Simulation summary

- PrCuGe<sub>2</sub> in Cmcm, orthorhombic, (001) surface plane: r2SCAN+rVV10 surface energy σ 1.1 J/m^2
- LaHfSbO<sub>6</sub> in P312, trigonal: HSE06 computed direct gap E<sub>g</sub>^dir 5.30 eV, computed band gap with SOC 5.25 eV, ρ 6.86 g/cc, decomposition energy ΔE<sub>d</sub> (compound minus competing phases) 31 meV atom⁻¹
- Ho2MgO4 in Fd-3m: HSE06 (remark: 4f levels left out) computed electronic band gap 5.4 eV
- KAsSe<sub>2</sub> in Cc, monoclinic: HSE06 computed direct gap E<sub>g</sub>^dir 2.42 eV, computed band gap with SOC 2.27 eV
- La2NiO4 in Cmce, interstitial Co: r2SCAN+U V(host + one Co atom) − V(host) 17.9 Å^3, ΔM<sub>tot</sub> of the cell on adding one Co atom 1 μ_B
- La<sub>4</sub>PtO<sub>8</sub> in Cmmm, orthorhombic: r2SCAN+U+rVV10 ρ 7.84 g/cc, decomposition energy ΔE<sub>d</sub> (compound minus competing phases) 99 meV atom⁻¹
- tetragonal TiIr: r2SCAN net magnetic moment μ 0.0 μB/atom
- ZrTi<sub>4</sub>N in C2/c, monoclinic, phosphorus dissolved at low concentration: r2SCAN solution energy of P -1.75 eV, ΔH<sub>sol</sub>(P) at saturation 2.11 eV, misfit volume of P 13.9 Å^3